Simulation summary

Al$_3$NP$_2$ (P$\bar{4}$m2), +3% uniaxial strain parallel to [001]; r²SCAN (remark: without LO-TO splitting); highest-frequency Γ mode without LO–TO splitting: 610 cm^-1
Cs2Bi2O5 (P1), -2.25% uniaxial strain along [100]; r²SCAN (remark: doubtful: this method may have relaxed the cell to another structure than the given one; without LO-TO splitting); highest-frequency Γ mode without LO–TO splitting: 612 cm^-1
Li$_4$RaSb$_2$ (R$\bar{3}$m), (0001) in-plane biaxial strain of -1%; r²SCAN (remark: without LO-TO splitting); highest-frequency Γ mode without LO–TO splitting: 372 cm^-1
Si$_3$GeC$_6$ (Cm), (100) in-plane biaxial strain of -1.5%; r²SCAN (remark: without LO-TO splitting); highest-frequency Γ mode without LO–TO splitting: 985 cm^-1
Pt2Ge2TeS (P21), at 5 GPa; GGA-PBEsol (remark: without LO-TO splitting); highest-frequency Γ mode without LO–TO splitting: 311 cm^-1
Sn$_5$S$_4$Se (R$\bar{3}$m), at the lattice parameters of Pb$_5$S$_4$Se; r²SCAN (remark: without LO-TO splitting); highest-frequency Γ mode without LO–TO splitting: 205 cm^-1
SnSi7 (R3m); r²SCAN (remark: without LO-TO splitting); highest-frequency Γ mode without LO–TO splitting: 501 cm^-1
Rb$_2$ZnO$_2$ (Ibam), at the lattice parameters of K$_2$ZnO$_2$; GGA-PBEsol (remark: without LO-TO splitting); highest-frequency Γ mode without LO–TO splitting: 513 cm^-1